Within PBE, NiRuSi2 [P2_1] (under biaxial strain of +1.6% in the (100) plane, other dimensions fixed) is found to have an energy relative to the unstrained structure of 8.995 meV atom⁻¹ and a mean in-plane stress (negative in compression) of 6.982 GPa.
ordered W0.75Mo0.25O3 [Pmm2] ((001) plane strained biaxially by -1.6%) was studied in WC, where its energy relative to the unstrained structure equals 9.761 meV atom⁻¹ and its mean in-plane stress (negative in compression) equals -7.021 GPa.
Within BLYP, a sheet of As2SeS2 (+2% biaxial strain in its plane) is found to have an energy relative to the unstrained structure of 2.493 meV atom⁻¹ and an avg. in-plane σ_2D (tension > 0) of 0.301 N/m.
PbSiGe2 [P3m1] ([11-20]–[1-100] shear strain: +1.2%) was studied in MACE-MPA-0 (machine-learned potential), where its energy relative to the unstrained structure equals 0.263 meV atom⁻¹ and its τ equals 0.258 GPa.
ordered Cd0.2Zn0.8S [R3m] (-1% [0001] uniaxial strain) was studied in PET-OMat-S (machine-learned potential), where its energy relative to the unstrained structure equals 0.739 meV atom⁻¹ and its tension-positive uniaxial stress equals -1.089 GPa.
SnTiPb2O6 [Amm2] ([010]–[001] shear strain: +1.2%) was studied in SevenNet-0 (machine-learned potential), where its energy relative to the unstrained structure equals 0.314 meV atom⁻¹ and its τ equals 0.595 GPa.
Within PBEsol, SrLaGaO4 [I4mm] (+1.5% biaxial strain in the (110) plane, other dimensions held) is found to have an energy relative to the unstrained structure of 5.819 meV atom⁻¹ and a mean in-plane stress (negative in compression) of 5.064 GPa.
Within MACE-MPA-0 (machine-learned potential), AlScLa2O6 [I4/m] (under biaxial strain of +3% in the (001) plane, other dimensions fixed) is found to have an energy relative to the unstrained structure of 23.77 meV atom⁻¹ and a mean in-plane stress (negative in compression) of 9.587 GPa.